At the HSE level, the scandium–nitrogen complex (Sc_Hf–N_O) in monoclinic hafnium oxide (charge -1, spin 1/2, on the O site with 4 Hf at a mean 2.20 Å, about C1 symmetry, nucleus: O with 3 Hf at 2.11 to 2.23 Å and 1 Sc at 2.22 Å, 2.75 Å from the atom with the most spin) (remark: this charge is never the stable one) shows a ¹⁷O A-tensor eigenvalue of smallest magnitude of -4.50 MHz, an oxygen-17 hyperfine interaction tensor eigenvalue with the middle absolute value of -4.61 MHz, a ¹⁷O HFC principal value Aii (greatest in magnitude) of -18.6 MHz and a core spin-polarisation contribution to A_iso(¹⁷O) of 3.62 MHz.